Simulation summary

crystal  symmetry  theory  result
LiNiBe5  P-6m2  r²SCAN  volumetric mass density 3.01 g/cm3; crystal binding energy relative to isolated atoms 3.69 eV atom⁻¹; density of states at the Fermi level 0.206 per eV per atom
Pt2InAl2  P-3m1, #164  r²SCAN  volumetric mass density 10.58 g/cm3; energy above the convex hull of competing phases 107 meV/atom; crystal binding energy relative to isolated atoms 5.03 eV atom⁻¹; density of states at the Fermi level 0.19 per eV per atom